According to rMS-RPBEl, a (110)-oriented surface of TiPdZn2 in F-43m, cubic (8.6 Å thin film) has a N(E) within ~0.2 eV of EF of 0.553 states/eV per atom.
At the vdW-DF3-opt2 level, a (100) slab of CaPt2Ga2 (roughly 8 angstroms thick, using the ordered phase's crystallographic axes) shows a N(E) within ~0.2 eV of EF of 0.449 states/eV per atom.
According to hybrid DFT (HSE06), a (001)-oriented surface of Ag8Sn in I4/mmm, tetragonal (4.1 Å thin film) (remark: doubtful) has a N(E) within ~0.2 eV of EF of 0.306 states/eV per atom.
According to HISS, the (001) surface of CoNi2 in Immm (3.7 Å film) (remark: doubtful: the cells may be in different spin or electronic states, so their differences needn't come from the stated change) has a N(E) within ~0.2 eV of EF of 0.276 states/eV per atom, a spin polarization near EF of -18.43 % and a maximum site-projected spin moment of 1.949 μ_B.
According to DFT (r2SCAN), Ti4Fe in I4/m, tetragonal has a N(E) within ~0.2 eV of EF of 1.212 states/eV per atom.
According to DFT-LDA, Mg5In4Al in P4/mmm, tetragonal has a N(E) within ~0.2 eV of EF of 0.382 states/eV per atom.
According to hybrid DFT (HSE06), the (10-11) surface of CuGaSn in R-3m (11.0 Å film) has a N(E) within ~0.2 eV of EF of 0.273 states/eV per atom.
At the BEEF-vdW level, Fe4Co in Fmmm, orthorhombic shows a N(E) within ~0.2 eV of EF of 0.683 states/eV per atom, a spin polarization near EF of -16.61 % and a maximum site-projected spin moment of 2.560 μ_B.
According to WC, Au3Cu2 in I4/mmm, tetragonal has a N(E) within ~0.2 eV of EF of 0.298 states/eV per atom.
According to DFT (r2SCAN), a (100)-oriented surface of HfZrTa2Si2 in I4mm, tetragonal (3.8 Å thin film) has a N(E) within ~0.2 eV of EF of 1.264 states/eV per atom.
According to hybrid DFT (HSE06), a (001)-oriented surface of SrLaSi3 in Cmcm, orthorhombic (14.1 Å thin film) has a N(E) within ~0.2 eV of EF of 0.427 states/eV per atom.
At the DFT (PBEsol) level, a (100) slab of MnPd2Ga (film thickness ca. 8 Å, Miller indices {110} in the underlying tetragonal lattice, Al substitution at the outermost Ga positions) (remark: doubtful) shows a N(E) within ~0.2 eV of EF of 0.574 states/eV per atom and a spin polarization near EF of -7.82 %.